P21/c monoclinic phase of HfO2 with Eu dopants at 18.8% of cation sites and charge-neutralizing O vacancies at 4.69% of sites, stress-free, one quasi-random Hf26Eu6O61 cell by r2SCAN+rVV10 → mass per unit volume 9.503 g cm⁻³, effective polar optical phonon frequency 328 cm-1
tungsten monocarbide (WC) in P-6m2, random substitution of tungsten by titanium, 11.8 per 100 lattice sites, or 24% of the W sites by PBEsol → mass per unit volume 13.2 g cm⁻³, volume change relative to the perfect crystal with the same number of lattice sites (uncertainty at least 0.5 percentage points) 0.3 %
ruthenium monoaluminide (RuAl) in Pm-3m, random substitution of aluminum by gallium, 25.0 per 100 lattice sites, or 50% of the Al sites by PBEsol → mass per unit volume 9.36 g cm⁻³, volume change relative to the perfect crystal with the same number of lattice sites (uncertainty at least 0.5 percentage points) 0.4 %
nickel monosilicide (NiSi) in Pnma, random substitution of nickel by cobalt, 3.1 per 100 lattice sites, or 6% of the Ni sites by PBEsol → mass per unit volume 6.12 g cm⁻³, volume change relative to the perfect crystal with the same number of lattice sites (uncertainty at least 0.5 percentage points) -0.5 %
m-phase HfO2 (P21/c) containing lanthanum at 6.25% and phosphorus at 6.25% of all cations, stress-free, one quasi-random Hf28La2P2O64 cell by r2SCAN+rVV10 → mass per unit volume 9.357 g cm⁻³, effective polar optical phonon frequency 326 cm-1
tetragonal (P42/nmc) Hf0.5Zr0.5O2 co-doped with 6.25 at.% Ba and 6.25 at.% W (cation basis), stress-free, one quasi-random Hf14Zr14Ba2W2O64 cell by r2SCAN+rVV10 (remark: the tetragonal cell is distorted, and is tetragonal only on average) → mass per unit volume 8.184 g cm⁻³, effective polar optical phonon frequency 223 cm-1
solid Sc(C13H28N3)(C5H5)2 (C13H28N3 has SMILES CC(C)N=C([N-]C(C)C)N(C(C)C)C(C)C), molecular crystal, space group P21/c, 4 formula units per primitive cell, hypothetical packing copied from the Y analogue by rev-vdW-DF2 → volumetric mass density 1.222 g cm⁻³, lattice parameter along the unique axis 29.071 Å
Fe3(CO)9Te2 as a crystalline solid, molecular crystal, space group P-1, 2 formula units per primitive cell by rev-vdW-DF2 → volumetric mass density 2.891 g cm⁻³, lowest optical phonon frequency at q = 0 24 cm-1
non-crystalline Co35Mo65, melt-quenched, begun with parallel moments by PBEsol (remark: a learned potential made the glass) → gravimetric density 10.1 g cm⁻³
lanthanum disilicide (LaSi2) in I41/amd, La lattice sites left vacant at random, 6.2 per 100 lattice sites, or 19% of the La sites by PBEsol (remark: from only two cells) → mass per unit volume 4.54 g cm⁻³, volume change relative to the perfect crystal with the same number of lattice sites (uncertainty at least 0.5 percentage points) -1.9 %
nickel monoaluminide (NiAl) in Pm-3m, random substitution of aluminum by magnesium, 25.0 per 100 lattice sites, or 50% of the Al sites by PBEsol → mass per unit volume 5.55 g cm⁻³, volume change relative to the perfect crystal with the same number of lattice sites (uncertainty at least 0.5 percentage points) 8.1 %
polar Pca2₁ phase of Hf0.5Zr0.5O2 with 6.25 cat.% Sr and 12.5 cat.% Nb, stress-free, one quasi-random Hf13Zr13Nb4Sr2O64 cell by r2SCAN+rVV10 → mass per unit volume 7.757 g cm⁻³, effective polar optical phonon frequency 280 cm-1